ordered Ta1.5Nb0.5O5 (space group Pm), ε_[010] = -1%, uniaxial by GGA-PBE => a-axis length 3.878 Å, b 3.848 Å, c-axis length 13.15 Å, calculated density 6.733 g/cm³, average nearest-neighbor distance ⟨dNN⟩ 1.929 Å, distance from niobium to the closest atom in its first coordination shell 1.893 Å
AlBN2 (space group Pmma) by rev-vdW-DF2 => a-axis length 6.759 Å, b 2.755 Å, c-axis length 5.013 Å, calculated density 2.341 g/cm³, average nearest-neighbor distance ⟨dNN⟩ 1.542 Å, distance from nitrogen to the closest atom in its first coordination shell 1.436 Å
TaHfSe4 (space group P2/m) by PBE+D3(BJ) => a-axis length 6.092 Å, b 3.563 Å, c-axis length 6.195 Å, calculated density 8.340 g/cm³, average nearest-neighbor distance ⟨dNN⟩ 2.613 Å, conventional unit cell angle β 90.11 deg
Ti2WHfSi4 (space group Pm) by GGA-PBEsol => a-axis length 4.993 Å, b 3.684 Å, c-axis length 6.461 Å, calculated density 7.971 g/cm³, average nearest-neighbor distance ⟨dNN⟩ 2.481 Å, conventional unit cell angle β 90.02 deg
Al2AsPO8 (space group P222) by PBE+D3(BJ) => a-axis length 4.802 Å, b 5.052 Å, c-axis length 7.239 Å, calculated density 2.722 g/cm³, average nearest-neighbor distance ⟨dNN⟩ 1.684 Å, distance from phosphorus to the closest atom in its first coordination shell 1.571 Å
Ge5C3 (space group Amm2) by GGA-PBE => a-axis length 3.359 Å, b 7.039 Å, c-axis length 10.36 Å, calculated density 5.413 g/cm³, average nearest-neighbor distance ⟨dNN⟩ 1.991 Å, distance from germanium to the closest atom in its first coordination shell 2.011 Å
VMo2WS8 (space group P3m1), +1.5% (0001) biaxial strain by PBE+D3(BJ) => a-axis length 3.195 Å, c-axis length 23.79 Å, calculated density 5.395 g/cm³, average nearest-neighbor distance ⟨dNN⟩ 2.397 Å, distance from tungsten to the closest atom in its first coordination shell 2.415 Å, largest W–ligand distance in the first coordination shell 2.415 Å
V2O3 (space group R-3m), at 4 GPa by GGA-PBEsol => a-axis length 6.040 Å, c-axis length 7.762 Å, calculated density 3.044 g/cm³, average nearest-neighbor distance ⟨dNN⟩ 1.753 Å, distance from vanadium to the closest atom in its first coordination shell 1.753 Å, largest V–ligand distance in the first coordination shell 1.753 Å; vs expt.: V2O3 (R-3c) at ambient pressure: density = 4.87 g/cm³ (293 K)
R-niobium pentoxide (space group C2/m), ε_[100] = +1%, uniaxial by GGA-PBEsol => a-axis length 13.00 Å, b 3.804 Å, c-axis length 3.949 Å, calculated density 4.521 g/cm³, average nearest-neighbor distance ⟨dNN⟩ 1.862 Å, distance from niobium to the closest atom in its first coordination shell 1.790 Å; vs expt.: unstrained Nb2O5 (phase not stated): density = 4.5 g/cm³
LiLaIn6 (space group P4/mmm), +3% uniaxial strain along [110] by GGA-PBEsol (remark: doubtful: the k-mesh, or the interpolation on it, may be too coarse) => a-axis length 4.696 Å, c-axis length 8.876 Å, calculated density 7.087 g/cm³, average nearest-neighbor distance ⟨dNN⟩ 3.151 Å, distance from lanthanum to the closest atom in its first coordination shell 3.255 Å, mean lateral strain ε_lat -0.998 %
Pt2PdTiSi3Ge (space group Pm), ε_[001] = -0.75%, uniaxial by GGA-PBEsol => a-axis length 5.590 Å, b 3.572 Å, c-axis length 6.142 Å, calculated density 9.498 g/cm³, average nearest-neighbor distance ⟨dNN⟩ 2.453 Å, distance from palladium to the closest atom in its first coordination shell 2.420 Å
ordered Sr1.5Ca1.5AuHg (space group Amm2), +2% (001) biaxial strain by GGA-PBEsol => a-axis length 4.393 Å, b 12.02 Å, c-axis length 11.72 Å, calculated density 6.322 g/cm³, average nearest-neighbor distance ⟨dNN⟩ 3.192 Å, distance from strontium to the closest atom in its first coordination shell 3.267 Å